Computed values

Ca/Hf co-substituted wurtzite AlN with cation-site fractions of 16.7% Ca and 16.7% Hf, (0001) film at +3% biaxial strain, one quasi-random Al32Ca8Hf8N48 cell, uniform polarization reversal through the layered hexagonal structure by DFT (LDA) (remark: not checked against measurements) -> ferroelectric switching energy barrier 109.1 meV per formula unit, reaction energy of polarization switching, E_final − E_initial, without dopant rearrangement -18.6 meV per formula unit, P_s along c (ΔP/2) 92.3 μC cm⁻²
am-SiO2 with a surface OH concentration of 4.1 per nm², surface Si atom (bonded to 3 O, and to F of the adsorbate; level with the adsorbate-free surface's top heavy atom) beside adsorbed atomic F, coverage 0.69 per nm² by HSE06 ΔSCF on r²SCAN+rVV10 geometries (remark: its lab check passed, but had no case like this; one small patch, and a learned potential made the glass; the surface is metastable, as it has a lower form; a bond of the surface opens) -> Si 2p3/2 BE (vs. E_vac of the adsorbate-free surface, one-point calibration to experiment) 109.62 eV, Si 2p3/2 relative binding energy (substrate line set to zero) 0.71 eV
H2O* + I* → HI* + OH* step on Al-terminated ZrAl3(110) with the D0₂₃ structure by harmonic transition-state theory on r²SCAN+rVV10//rev-vdW-DF2 (remark: the same calculation in rev-vdW-DF2 missed its lab check on barriers) -> lg(k_f/s⁻¹) at 200 °C, site-normalised, unit coverages 4.3, lg(k_f/s⁻¹) at 300 °C, site-normalised, unit coverages 5.6, lg(k_f/s⁻¹) at 400 °C, site-normalised, unit coverages 6.6, log10 of the reverse rate coefficient in s⁻¹ per surface site at 300 °C, for unit coverages of the reacting species 10.0
amorphous Al2O3 on amorphous InGaZnO4, Al atom (bonded to 4 O at 1.76 to 1.83 Å; 2.7 Å from the defect's centre; 1.7 Å into the amorphous Al2O3 from the interface) at an O vacancy with added N (charge +4; spin moment 1 μB; 0.4 Å into the amorphous Al2O3 from the interface) in a stack by HSE06 ΔSCF (remark: atoms' shifts narrowly missed their lab check; one small model of the interface; the mean of any spin-split line; includes a wider rearrangement of the stack; an unsure alignment; atoms move off their sites; the passivant doesn't stay bonded at the defect; the frozen core made Al's shifts 12% off in test molecules) -> Al 2p core-level shift (CLS) referenced to the same atom in the defect-free cell 1.99 eV
aqueous-phase reaction between H2O2 and Si(OH)(GeH3)2(SiH3) forming H2O and Si(OH)(GeH3)(SiH3)(OGeH3), undissociated molecules at 1 mol/L in pure water, no explicit solvent by PBE0-D3(BJ)/SMD//B3LYP-D4 (remark: checked against only a few measurements) -> ΔG_rxn at 25 °C -422.3 kJ mol⁻¹
wurtzite ZnO with Se on 2.08% of the anion sites, stress-free, Zn48O47Se cell, uniform polarization reversal through the layered hexagonal structure by r²SCAN+rVV10 (remark: not checked against measurements) -> ferroelectric switching energy barrier 119.5 meV per formula unit, reaction energy of polarization switching, E_final − E_initial, without dopant rearrangement 0.0 meV per formula unit, P_s along c (ΔP/2) 84.6 μC cm⁻²
MgZn3Se4 (P-43m), Sc on Mg's site, an ordered alloy by DD-RSH-CAM (remark: a further charge may be stable; this method missed its lab check) -> maximum stable charge state 1 e, q_min (lowest stable charge state) 0.00 e
V2N (P-31m), B(i) migration, in the fastest direction, within the (001) plane by PBEsol + harmonic transition-state theory on rescaled r²SCAN geometries and vibrations (remark: not checked against measurements; the lowest interstitial has a host atom off its site, which may take a high barrier to reach; in the undisturbed crystal it would dissolve less, bind to vacancies more strongly and perhaps move faster; one saddle of the network is mostly a move of host atoms, with an assumed prefactor) -> log10 of the diffusion coefficient in m²/s at 100 °C -38.3, log10 of the diffusion coefficient in m²/s at 400 °C -24.0, log10 of the diffusion coefficient in m²/s at 800 °C -17.5, Arrhenius activation energy E_a of diffusion at 400 °C 2.36 eV, log10 of the diffusion pre-exponential factor D_0 (m²/s) at 400 °C -6.4
adsorbate-free Co(0001), reaction NMe2* → NMe* + CH3* (ligand's decomposition on a metal; following HNMe2 → NMe2* + H), 0.84 nm² cell by RPBE//r²SCAN+rVV10 (remark: not checked against measurements) -> activation energy barrier (E_a) 1.35 eV, reverse activation energy 1.62 eV
monoclinic HfO2 (P21/c), W(Hf)-C(O) pair, charge +1, spin 1/2, on the O site with 4 Hf at a mean 2.20 Å, about C1 symmetry, nucleus: O with 3 Hf at 2.15 to 2.27 Å, 1 W at 2.20 Å, 1 C at 2.44 Å and 1 O at 2.44 Å, 2.44 Å from the atom with the most spin by r²SCAN on HSE06 geometries (remark: this charge is never the stable one; in a test radical the isotropic part was over 25% off the all-electron value) -> isotropic hyperfine interaction with the oxygen-17 nucleus -47.1 MHz, anisotropic ¹⁷O hyperfine coupling constant b (A∥ = a + 2b) -15.4 MHz
one Mn atom on free-standing pristine monolayer WSe2 in the 1H phase, under 2% biaxial tension, at the transition state for passing through by r²SCAN+rVV10 -> sheet distortion energy (E_dist) 2.92 eV
hydroxylated hexagonal-phase La2O3 (0001) (OH coverage = 10.0 nm⁻²), reaction O-H* + O-La(iPrCp)2* → (O)2La(iPrCp)* + iPrCpH (later ligand exchange; following O-H* + La(iPrCp)3 → O-La(iPrCp)2* + iPrCpH; the grafted La is bonded to one O and two OH of the surface), 1.20 nm² cell by r²SCAN+rVV10 (remark: this method missed its lab check on barriers) -> activation energy barrier (E_a) 0.89 eV, activation energy of the reverse reaction starting from the adsorbed products 0.07 eV, E_a,overall incl. desorption (largest energy increase from any state to a later one) 1.87 eV
wurtzite AlN (P63mc), Re(Al) defect, charge +3, spin 1/2, about Cs symmetry, nucleus: Al with 4 N at 1.86 to 2.01 Å, 3.23 Å from the atom with the most spin by PBEsol on HSE06 geometries (remark: the isotropic part lacks core polarization) -> isotropic hyperfine parameter a for ²⁷Al 19.4 MHz, ²⁷Al anisotropic hyperfine constant b (A∥ = a + 2b) 3.46 MHz
reaction Pt(CH3)2(CO)2(g) + 5/3 O3(g) → Pt(s) + 2/3 CO2(g) + 2 CO(g) + 5/3 O2(g) + 4/3 CH4(g) + 1/3 H2O(g) by optB88-vdW//rev-vdW-DF2 (remark: this method missed its lab check, putting depositions too far uphill) -> E_elec(products) − E_elec(reactants) -5.80 eV, Gibbs free energy of reaction at 200 °C and 1 bar partial pressure of each gas -7.91 eV, Gibbs free energy of reaction at 300 °C and 1 bar partial pressure of each gas -8.33 eV, Gibbs free energy of reaction at 400 °C and 1 bar partial pressure of each gas -8.73 eV
amorphous In-Ga-Zn-O (In:Ga:Zn = 2:3:1), O atom (bonded to 1 In and 2 Ga; 3.83 Å from the defect) at an O vacancy holding one H (charge +1; as H on metal; the missing O was bonded to 2 In and 2 Ga; nearest metals Ga at 1.9 Å, Ga at 2.2 Å, In at 2.4 Å, In at 2.4 Å and Zn at 3.5 Å) by LAK on r²SCAN geometries (remark: such values missed their lab check; a learned potential made the glass) -> C_Q (e²qQ/h) of ¹⁷O 5.49 MHz
amorphous In-Zn oxide (In:Zn = 1:3), O atom (bonded to 1 In and 3 Zn; 3.49 Å from the defect) at an O vacancy (charge 0; the missing O was bonded to 2 In and 1 Zn; nearest metals In at 2.0 Å, In at 2.1 Å, Zn at 2.6 Å, Zn at 2.8 Å and Zn at 3.4 Å) by DFT-r2SCAN (remark: not checked against measurements; a learned potential made the glass; it may ionize in a larger cell; with the core hole its sign may differ) -> initial-state chemical shift of the O 1s binding energy from its mean in the defect-free film 0.27 eV, initial-state O 1s core-level binding energy shift relative to the same atom in the defect-free structure 0.00 eV
slab model of the orthorhombic Pca21 ZrO2 (111) surface (free-standing, 6 cation layers), polar axis c, 1×2 cell, with 2 × (OH⁻ added on the positive face and H⁺ added on the negative face), doped with 2 Y for Zr and 1 O vacancy per 92 Å² cell, dopants in the outermost cation layer at the polarization's negative face by r²SCAN+rVV10 (remark: not checked against measurements; includes a lasting rearrangement of the host) -> average ECN of Y 6.2, average length of the bonds formed by yttrium 2.317 Å, average Bader charge of Y 2.27 e, Y–Y nearest-neighbour separation 3.60 Å, smallest separation between yttrium and a vacant oxygen site 3.42 Å, average bond vector change in regions remote from the dopants 0.00 Å
wurtzite GaN (P63mc), As on N's site next to B on Ga's site, charge +1, spin 1/2, about Cs symmetry, nucleus: N with 1 B at 1.57 Å and 3 Ga at 2.01 to 2.06 Å, 2.87 Å from the atom with the most spin, mean of 3 alike by DFT-HSE06 -> local p-channel spin population (PAW-sphere projection) 0.062 electrons
bare monoclinic ZrO2(-111), surface O atom (bonded to 2 Zr, and to P of the adsorbate; 0.2 Å above the adsorbate-free surface's top heavy atom) beside reacted PCl3 (split into Cl2P (on O and Zr) and Cl (on Zr)), coverage 0.75 per nm² by r²SCAN ΔSCF on r²SCAN+rVV10 geometries (remark: its lab check passed, but had no case like this; other products may be lower) -> O 1s BE (vs. E_vac of the adsorbate-free surface, one-point calibration to experiment) 537.27 eV, O 1s relative binding energy (substrate line set to zero) 2.12 eV, initial-state contribution to the O 1s core-level shift relative to the substrate peak 1.39 eV, core-hole screening contribution to the O 1s BE shift relative to the substrate signal 0.73 eV
oxygen interstitial close to the amorphous Al2O3/amorphous In3GaZn2O8 interface, 2.2 Å into the amorphous Al2O3 from interface 1, bonded to 1 Al + 1 In + 1 O at charge +2, bonded to 2 Al + 1 In at charge -2 by TASK (remark: one site in one model; the same calculation in HSE06 missed its lab check) -> disproportionation energy U_eff for 2 D^q → D^(q+1) + D^(q−1), q = +1 1.60 eV
polar orthorhombic (Pca21) HfO2 with Sc on 6.25% of the cation sites and compensating vacancies on 1.56% of the O sites, (001) film at +2% biaxial strain, one quasi-random Hf30Sc2O63 cell, uniform polarization reversal with the polar and spacer layers swapping roles by DFT-r2SCAN (remark: the same calculation in r2SCAN+rVV10 missed its lab check; real films switch at far lower fields) -> ideal coercive field from the steepest point of the switching energy profile, forward 37.7 MV/cm, intrinsic coercive field from max. dE/dP along the path, backward switching 32.4 MV/cm
Si(100)-(2×1), with one H on each dimer atom, surface Si atom (bonded to H and 2 Si; 0.1 Å above the adsorbate-free surface's top heavy atom) beside adsorbed atomic H, coverage 0.85 per nm² by HSE06 ΔSCF on r²SCAN+rVV10 geometries (remark: its lab check passed, but had no case like this; a bond of the surface opens; less sure, as electrons probably drifted into a level that the hole pulls down) -> Si 2p3/2 BE (vs. E_vac of the adsorbate-free surface, one-point calibration to experiment) 104.17 eV, Si 2p3/2 relative binding energy (substrate line set to zero) 0.25 eV
reaction RuCl4* + Si* → RuCl3* + SiCl* on Ru/Si-terminated CsCl-type RuSi(110) precovered with 14.4 Si per nm², 0.97 nm² cell by optB88-vdW//rev-vdW-DF2 (remark: this method puts whole depositions too far uphill; the surface itself rearranges; an adsorbed state may be short-lived; the layer rearranges into a higher form than its reference, and a lower one may exist) -> reaction energy at infinite separation of the adsorbed species -1.71 eV
elementary step H2* + I* -> HI* + H* on the Si-terminated HfSi(210) surface (axes b < c < a) by optB88-vdW//rev-vdW-DF2 (remark: the same calculation in rev-vdW-DF2 missed its lab check) -> activation barrier with respect to the separately adsorbed reactants 1.50 eV
3C-SiC (F-43m), Pt(Si) defect, 3C polytype, charge -1, spin 3/2, about Td symmetry, nucleus: Pt with 4 C at 2.07 Å, part of the defect and with the most spin by DFT-HSE06 (remark: transition-metal guests' couplings missed their lab check; the orbital term is left out, and may be large) -> anisotropic ¹⁹⁵Pt hyperfine coupling constant b (A∥ = a + 2b) 0.00 MHz
Mo3Si (Pm-3n), Cl bound to the Si vacancy, Cl next to 12 Mo by RPBE on rescaled r²SCAN geometries (remark: not checked against measurements) -> binding energy of interstitial chlorine to the vacancy excluding ZPE (positive for attraction) 5.84 eV, E_b(Cl–vacancy) for interstitial Cl (positive = bound, incl. r²SCAN ZPE) 5.89 eV
gaseous Mg(NEtMe)2, name: bis(ethylmethylamido)magnesium by r²SCAN-D4//ωB97X-D3(BJ) (remark: not checked against measurements) -> IP_vert 6.40 eV, ionization energy (adiabatic) 6.41 eV, EA_ad 0.44 eV, anion VDE 1.16 eV
H3PO4 attack on the Si-O bond of the SiF3-OAl(OH)3⁻ cluster, a model of Al silicate, in water, 3 further explicit waters, etchant at 1 mol/L, associative path by ωB97M-V/C-PCM//B3LYP-D4 (remark: this method missed its lab check; the metal has fewer neighbors than in many solids, so may react far more easily than its film; the metal may hold too few waters; forms with a further bridge, which can be much lower, were left out) -> maximum Gibbs energy rise from the reactants or any minimum to a later transition state at 25 °C 45.6 kJ mol⁻¹, log10 k (Eyring, per bond, k in s⁻¹, 25 °C, 1 M etchant) 4.8
diamond(111), with one H on each top C atom, band of the C-H stretch of CH bonded to three C (the higher in wavenumber of 2 such; 3 modes per cell) at the reacting site after the step C-H* + Hf(NMe2)4 → C-Hf(NMe2)3* + HNMe2, 0.9 nm² cell by r²SCAN+rVV10 (remark: the product may have lower forms) -> avg. bond length (stretching bonds) 1.099 Å, Cartesian interatomic force constant along the bond 27.5 eV/Å²
amorphous InGaZnO4 surface model (OH coverage = 6.9 nm⁻²), band of the Ga-O stretch of OH bonded to Ga (one mode per cell) at the reacting site before the step O-H* + O-SiH2(NHtBu)* → (O)2SiH2* + tBuNH2 (earlier: SiH2(NHtBu)2 binds at O-H and loses NHtBu as tBuNH2), 1.2 nm² cell by rev-vdW-DF2 (remark: such values missed their lab check in r2SCAN+rVV10; one small patch, and a learned potential made the glass) -> harmonic vibrational frequency 586 cm-1
p(2×2)-O/Ir(111) (0.25 ML, fcc hollow), Co atom (bonded to 3 C and N, and to 2 Ir of the surface) of intact adsorbed Co(CO)3(NO), coverage 0.98 per nm² by PBEsol ΔSCF on r²SCAN+rVV10 geometries (remark: its lab check passed, but had no case like this; partly dissociated, with a bond stretched by over 18%; its calibration, in a metal, may not carry over; at best metastable, as a reacted form is lower; less sure for a transition metal in a compound) -> Co 2p3/2 BE (vs. E_F, one-point calibration to experiment) 779.48 eV
interstitial O near the interface of monoclinic ZrO2(001) on amorphous SiO2, 3.6 Å into the monoclinic ZrO2 from interface 1, bonded to 1 O + 3 Zr at charge +2, bonded to 3 Zr at charge -2 by TASK (remark: one site in one model; includes a wider rearrangement of the stack; the defect moves or rebonds away from this site; its depth differs with its charge; the same calculation in HSE06 missed its lab check) -> trap energy above the monoclinic ZrO2 valence band, 0/-2 transition 1.14 eV